* Nb2Ni (P4/nmm), cell parameters taken from Nb2Pd: r2SCAN+rVV10 average DOS within approximately ±0.2 eV of the Fermi level 0.990 states/eV per atom
* BiTiO3 (P63/mmc): SevenNet-0 (machine-learned potential) elastic stiffness constant C44 55.99 GPa, ν_VRH 0.409, polycrystalline longitudinal sound velocity 5.034 km/s, S-wave velocity of the polycrystalline material 1.974 km/s, Θ_D (elastic) 276.1 K
* CaLaIn4 (F-43m): DFT-LDA formation energy from the elements -0.48 eV/atom
* C6H16O14 (P-1), under 1 GPa pressure: rVV10 average electron effective mass 0.67 m_e
* Cu2Zn3Ga3 (R32), cell parameters taken from Ag2Zn3Ga3: r2SCAN meta-GGA average DOS within approximately ±0.2 eV of the Fermi level 0.215 states/eV per atom
* Rb2VBr5 (I4mm), -2.4% uniaxial strain parallel to [001]: WC (remark: doubtful: the average over energy may be far from the value at the Fermi level itself, and can even change the other way) average DOS within approximately ±0.2 eV of the Fermi level 0.802 states/eV per atom
* NaCuIn2Se4 (I-42m): MACE-MPA-0 (machine-learned potential) elastic stiffness constant C44 16.62 GPa, ν_VRH 0.362, polycrystalline longitudinal sound velocity 3.433 km/s, S-wave velocity of the polycrystalline material 1.597 km/s, Θ_D (elastic) 175.9 K
* Mg2Nb2O7 (C2/m): MACE-MPA-0 (machine-learned potential) G_VRH 33.25 GPa, Young's modulus (Voigt–Reuss–Hill average) 89.71 GPa, ν_VRH 0.349, polycrystalline longitudinal sound velocity 6.204 km/s, S-wave velocity of the polycrystalline material 2.987 km/s, Θ_D (elastic) 414.5 K
* LaMnSbO6 (P312), under 3 GPa pressure: PBEsol+U net magnetic moment μ 0.33 Bohr magnetons per atom
* VNb7 (P4/mmm): PET-OMat-S (machine-learned potential) (remark: without LO-TO splitting) highest Γ-point phonon frequency 221 cm^-1
* Ca4Sb2S (I-42d), -0.5% biaxial strain in the (001) plane: SevenNet-0 (machine-learned potential) cell volume per atom 28.7 Å³ per atom
* CeIr3B (Pm-3m), -2.4% biaxial strain in the (001) plane, other dimensions held: GGA-PBEsol mean nearest-neighbor separation 2.241 Å, shortest center-to-vertex distance in the B coordination polyhedron 2.060 Å, distance from boron to the furthest atom in its first coordination sphere 2.111 Å
* Ag4TeSe5 (I4/m): MACE-MPA-0 (machine-learned potential) G_VRH 17.37 GPa, Young's modulus (Voigt–Reuss–Hill average) 46.62 GPa, elastic stiffness constant C11 70.85 GPa, elastic stiffness constant C12 31.91 GPa, elastic stiffness constant C13 34.65 GPa, elastic stiffness constant C33 106.4 GPa
* BaSrZrTaO6 (P4/nmm): GGA-PBEsol average DOS within approximately ±0.4 eV of the Fermi level 0.189 states/eV per atom
* ZrNbMn4 (F-43m), spins up-up-down-down: GGA-PBEsol lattice parameter a 6.819 Å, ρ 8.460 g/cm³, mean nearest-neighbor separation 2.548 Å
* GeSc2S4 (Cmme): r2SCAN meta-GGA (remark: doubtful: the cell's symmetry or starting geometry may have kept it from a lower structure) configurational energy (I-4m2 ordering taken as zero) 6.666 meV per atom